At the DFT (r2SCAN) level, ordered SrAl1.5Ga0.5S2Se2 (#6) shows a volume of 25.5 Å3/atom. At the hybrid DFT (HSE06) level, ordered Mg0.5Hg0.5O (#166) shows a volume of 13.4 Å3/atom. According to AM05, BaCaBeN2 (#63) has a Γ-point frequency of the computational cell's topmost phonon branch of 1206 cm-1. According to DFT (r2SCAN), MgZnO2 (P-4m2) has a volume of 11.8 Å3/atom. At the PET-OMat-S (machine-learned potential) level, Ni5Al3 (#65) ((100)-plane biaxial strain: +2%, cell clamped out of plane) shows a lowest zone-centre optic mode frequency (negative when imaginary) of 100.5 cm-1. According to GFN1-xTB (tight binding), hcp titanium ((10-10) in-plane biaxial strain of -1.2%) has a lowest zone-centre optic mode frequency (negative when imaginary) of 154.6 cm-1. According to DFT (r2SCAN), ordered Mg0.5Cd0.5GeP2 (#82) has a volume of 22.2 Å3/atom. At the GFN1-xTB (tight binding) level, Pb5SnSe3Te3 (P3m1) shows an arithmetic mean of the Voigt and Reuss shear moduli of 48.70 GPa, a Young's modulus (Voigt–Reuss–Hill average) of 125.3 GPa, a C11 of 165.8 GPa, a C12 of 41.71 GPa, a C13 of 86.75 GPa and a C33 of 118.2 GPa.